Simulation summary

Zr10Zn3Bi3 (P-62m)
functional: r2SCAN meta-GGA
states at the Fermi level: 0.34 per eV per atom

monoclinic Au2 Mg8 Pt1 (C2/m, monoclinic)
functional: r2SCAN meta-GGA
states at the Fermi level: 0.33 per eV per atom

monoclinic Pd1 Pt2 Sn4 (C2/m, monoclinic)
functional: r2SCAN meta-GGA
permittivity at 633 nm (ε1): -5.5
permittivity at 633 nm (ε2): 21

monoclinic K1 Mn1 P1 Se5 (C2/m, monoclinic)
functional: r²SCAN+rVV10
field gradient Vzz (K): -1.37 ×10²¹ V/m²
field gradient's asymmetry (K): 0.20
quadrupole coupling size (K): 1.99 MHz
highest NQR line (K): 1.00 MHz
field gradient Vzz (Mn): -1.62 ×10²¹ V/m²
field gradient's asymmetry (Mn): 0.63